Calculated properties

trigonal Ag3In2(20-21) surface (P-3m1, #164) by DFT (r2SCAN) → work function Φ 4.20 eV
monoclinic Sc5Se6(131) surface (C2/m, #12) by DFT (r2SCAN) → work function Φ 3.32 eV
cubic AlHf3N4(110) surface (Pm-3m, #221) by DFT (r2SCAN) → work function Φ 2.51 eV
Ta5W3 (P4/mmm), (104) surface by r2SCAN+rVV10 → work function Φ 4.98 eV
hexagonal AlSb(10-11) surface (P6_3/mmc, #194) by r2SCAN+rVV10 → work function Φ 4.85 eV [expt.: AlSb (zincblende, F-43m): work function 4.86 eV]
Zr8O3N (C2/m), (201) surface by DFT (r2SCAN) → work function Φ 3.50 eV
TiSBr (Pmmn), (013) surface by r2SCAN+rVV10 → work function Φ 5.22 eV
monoclinic Fe3Ir8(10-1) surface (C2/m, #12) by DFT (r2SCAN) → work function Φ 4.57 eV
rhombohedral Y2Mg3Zn3(11-20) surface (R3m, #160) by DFT (r2SCAN) → work function Φ 3.85 eV
orthorhombic Pm4HgS2(023) surface (Cmcm, #63) by r2SCAN+rVV10 → work function Φ 2.95 eV
Fe2Co2Al (R-3m), (01-15) surface by DFT (r2SCAN) → work function Φ 4.75 eV
MoSi2-type TaNi2(001) surface, no spin by DFT (r2SCAN) → work function Φ 5.12 eV
tetragonal V4Zn5(301) surface (I4/mmm, #139) by DFT (r2SCAN) → work function Φ 4.61 eV
tetragonal Fe2CoCu(112) surface (I4/mmm, #139) by DFT (r2SCAN) → work function Φ 4.90 eV
rhombohedral Pt3ZnB(01-12) surface (R-3m, #166) by DFT (r2SCAN) → work function Φ 5.09 eV
hexagonal LaNi3Ge2(0001) surface (P6_3/mmc, #194), no spin by DFT (r2SCAN) → work function Φ 1.99 eV